crystal  symmetry  case  method  remark  result
wurtzite InP  P63mc  Ta substituting for In, 1 in 18  M05-2X  -  total spin magnetic moment of the cell 2 μB; maximum atom-resolved spin moment 1.234 μB
beta-TeO3  -  vanadium atom occupying a tellurium lattice site, 1 in 8  HSE06  -  total spin magnetic moment of the cell 1 μB; maximum atom-resolved spin moment 0.158 μB
ordered CuGaS1.5Te0.5  C2  lead atom occupying a gallium lattice site, 1 in 8  LDA  doubtful  total spin magnetic moment of the cell 0.485 μB; maximum atom-resolved spin moment 0.055 μB
monoclinic FeAsO4  P21/c  nickel atom occupying an iron lattice site, 1 in 8  AM05  not the ground state; doubtful: a missing or small moment may come from starting with too little spin, or none  total spin magnetic moment of the cell 36 μB
ordered GaTe0.25Se0.25S0.5  -  antimony atom occupying a selenium lattice site in a sheet, 1 in 4  r2SCAN+D4  -  total spin magnetic moment of the cell 1 μB; maximum atom-resolved spin moment 0.218 μB
Cs3MnH5  I4/mcm  rubidium atom occupying a cesium lattice site (8-fold site), 1 in 12  LDA  -  total spin magnetic moment of the cell 20 μB; maximum atom-resolved spin moment 4.404 μB
Ga3AlN4  R3m  C substituting for N (site 4 of 4), 1 in 16  vdW-DF-cx  doubtful: the moment doesn't fit the electron count, so bands are partly filled on this k-mesh  total spin magnetic moment of the cell 0.650 μB; maximum atom-resolved spin moment 0.182 μB
U3Al2Si3  I4cm  niobium atom occupying a uranium lattice site (10-fold site), 1 in 12  PBEsol+SOC  doubtful: the result may owe much to the strain of another method's geometry  total spin magnetic moment of the cell 2.215 μB; maximum atom-resolved spin moment 1.140 μB
Rb2ZnAsH  P21/m  neutral missing rubidium atom (17-fold site), 30-atom cell  SCAN+rVV10  -  total spin magnetic moment of the cell 0.999 μB; maximum atom-resolved spin moment 0.134 μB
orthorhombic LaYO3  Pnma  barium atom occupying an yttrium lattice site, 25% Ba  SCAN+rVV10  -  total spin magnetic moment of the cell 1 μB; maximum atom-resolved spin moment 0.470 μB
MnPt8  I4/mmm  neutral manganese antisite on the platinum site (next to 2 Mn and 10 Pt), 27-atom cell  PBEsol  doubtful  total spin magnetic moment of the cell 16.67 μB
Rb2KTeH  P4/mmm  arsenic atom occupying a tellurium lattice site, 1 in 8  r2SCAN  -  total spin magnetic moment of the cell 1 μB; maximum atom-resolved spin moment 0.788 μB
alpha-quartz GeO2  P3121  Fe substituting for Ge, 1 in 9  vdW-DF-cx  -  total spin magnetic moment of the cell 4 μB; maximum atom-resolved spin moment 3.029 μB
Cs2TlTiCl6  Fm-3m  zirconium atom occupying a titanium lattice site, 1 in 4  r2SCAN  -  total spin magnetic moment of the cell 4 μB; maximum atom-resolved spin moment 1.132 μB
Ba2CuO2F  R-3m  neutral missing barium atom, 42-atom cell  HSE06  -  total spin magnetic moment of the cell 2 μB
TiS3  P21/m  lead atom occupying a sulfur lattice site (site 3 of 3), 1 in 24  rVV10  doubtful: the moment doesn't fit the electron count, so bands are partly filled on this k-mesh  total spin magnetic moment of the cell 1.824 μB; maximum atom-resolved spin moment 0.335 μB
orthorhombic BiF3  -  neutral hydrogen at an interstitial site, 32-atom cell  SOGGA  -  total spin magnetic moment of the cell 1 μB; maximum atom-resolved spin moment 0.383 μB
ordered Hf0.8Zr0.2SSe  P3m1  phosphorus atom occupying a selenium lattice site (site 4 of 5), 1 in 15  HSE06+D3(BJ)  doubtful  total spin magnetic moment of the cell 0.000 μB; maximum atom-resolved spin moment 0.000 μB
Rb2VAs2  Ibam  Ta substituting for V, 1 in 6  r2SCAN+rVV10  -  total spin magnetic moment of the cell 6 μB; maximum atom-resolved spin moment 1.624 μB
BaV3O8  P21/m  manganese atom occupying a vanadium lattice site (site 1 of 3), 1 in 12  PBEsol  -  total spin magnetic moment of the cell 6 μB; maximum atom-resolved spin moment 2.107 μB
NbOBrI2  C2  tin atom occupying a niobium lattice site, 16.7% Sn  LDA  doubtful  total spin magnetic moment of the cell 0.001 μB; maximum atom-resolved spin moment 0.000 μB
β-Si3N4  P63/m  Zn substituting for Si, 1 in 12  mBJ  -  total spin magnetic moment of the cell 2 μB; maximum atom-resolved spin moment 0.560 μB
KNbO3  P4mm  Ge substituting for Nb, 1 in 8  optB88-vdW  doubtful  total spin magnetic moment of the cell 0.115 μB; maximum atom-resolved spin moment 0.021 μB
Mg7ZnO8  Pmmm  neutral Mg vacancy (site 2 of 4), 32-atom cell  PBEsol  -  total spin magnetic moment of the cell 2.001 μB; maximum atom-resolved spin moment 0.188 μB